NiCo2FeB2 in Cm, No. 8, (001) biaxial strain, ε = -1% | PBE | average volume per atom 8.8 A^3/atom
Bi2CuAg5 in Pmm2, No. 25 | PBE | near-Fermi-level density of states (DOS, window half-width ≈ 0.2 eV) 0.385 states/eV per atom
ordered Cd0.75Zn0.25Te in Cm, No. 8 | PET-OMAD-S (machine-learned potential) | average volume per atom 32.6 A^3/atom
Zn4NiMn3 in Cmmm, No. 65 | PBEsol | magnetic moment per atom 1.12 Bohr magnetons per atom